Lu2IrSi3 (P6/mmm) by r2SCAN+rVV10, from the Fermi surface → mean plasma frequency 3.77 eV
CuGaCl4 (P-42c) by r²SCAN → electron effective mass 0.54 electron masses
SmMo2Si2C (P4/mmm) by PBEsol, quasi-harmonic to first order → mean linear thermal expansion at 300 K by PBEsol 7.5 10⁻⁶/K, mean linear thermal expansion from 300 to 1000 K by PBEsol 8.4 10⁻⁶/K, mean Grüneisen parameter at 300 K by PBEsol 1.78
KNa5Te3 (I-4m2) by r2SCAN+rVV10 → density 2.93 g/cm³, energy above competing phases 41 meV/atom, cohesive energy 2.66 eV/atom
β-Na2S2 by r²SCAN → density 2.08 g/cm³, energy above competing phases -15 meV/atom, cohesive energy 3.02 eV/atom; vs expt.: density 2.05 g/cm³ (β, Li2O2 type)
CsSbO3 (R-3) by r²SCAN (remark: without LO-TO splitting) → highest zone-center phonon 656 cm⁻¹
TiAuCd6 (P4/nmm) by r2SCAN+rVV10 → density 9.53 g/cm³, energy above competing phases 15 meV/atom, cohesive energy 2.19 eV/atom, states at Fermi level 0.36 per eV per atom
LiBiO2 (Ibam) by r²SCAN → formation energy -1.60 eV per atom
LaAuSn (P63mc) by r²SCAN → density 9.54 g/cm³, energy above competing phases -80 meV/atom, cohesive energy 4.49 eV/atom, states at Fermi level 0.11 per eV per atom
ordered Rb0.5Li0.5CuCl2 (I222) by r2SCAN+rVV10 → largest Brillouin figure n⁷p²/ρv 634.6 10⁻⁹ m² s/kg, change of the mean refractive index with pressure 46.98 10⁻³ per GPa, largest stress-optic coefficient 51.7 per TPa, largest acousto-optic figure of merit for longitudinal sound 55.17 10⁻¹⁵ s³/kg
NaInTi2O6 (Pmc21) by r2SCAN, on the structure from r2SCAN → electronic permittivity in r2SCAN 5.61
KNO3 (P63/mmc) by r²SCAN → magnetic moment 0.00 μB per atom
LiMoO3F (C2/m) by HSE → computed band gap 4.94 eV
TlHClF (Ima2) by r²SCAN → electronic permittivity 3.21, lowest optical vibration at Γ 27 cm⁻¹, highest vibration at Γ, with the longitudinal shift 2941 cm⁻¹, mean frequency of the polar vibrations 65 cm⁻¹
elpasolite Cs2KAlF6 (Fm-3m), gap: HSE06 by the Bethe-Salpeter equation (on r2SCAN's bands, from HSE06's gap) → photon energy of the first bright exciton (counted from HSE06's gap) 8.06 eV
Sr2CaMgSn2 (P-4m2) by r²SCAN → formation energy -0.71 eV per atom
Rb3Ca2Cl7 (I4/mmm) by r2SCAN+rVV10 → volume 31.5 Å³ per atom
KSb4O6Br (P6/mmm) by r2SCAN+rVV10 → computed band gap 3.07 eV
ordered Mg0.5Zn0.5O (I41/amd) by r2SCAN, averaged at 300 K → mean hole mass 0.957 mₑ
LiCu5I6 (P3m1) by r2SCAN+D4, averaged at 300 K → mean hole mass 3.08 mₑ
NaLi4InO4 (P2/m), start: r²SCAN by G0W0@r2SCAN → least direct gap by G0W0 from r2SCAN 5.84 eV, excess of the least direct gap over the band gap by G0W0 from r2SCAN 0.10 eV
MgSn2 (I41/amd) by r²SCAN → computed band gap 0.00 eV
NaPdH (P213) by r²SCAN → formation energy -0.18 eV per atom
Mo6Be2C7 (R-3m) by PBEsol, quasi-harmonic to first order → mean linear thermal expansion at 300 K by PBEsol 4.2 10⁻⁶/K, mean linear thermal expansion from 300 to 1000 K by PBEsol 5.7 10⁻⁶/K, mean Grüneisen parameter at 300 K by PBEsol 1.47, thermal pressure coefficient at 300 K by PBEsol 4.17 MPa/K